NiCoSi$_4$ in #129 by DFT-LDA -> volume per atom 12.3 A^3/atom
ZrHf$_2$C$_3$ in #10 by DFT (PBEsol) -> volume per atom 12.4 A^3/atom
ordered W$_{0.8}$Mo$_{0.2}$ in #12 by EAM (force field) -> volume per atom 15.9 A^3/atom
Al$_{10}$InYN$_{12}$ in #2 by PET-OMat-S (machine-learned potential) -> volume per atom 9.4 A^3/atom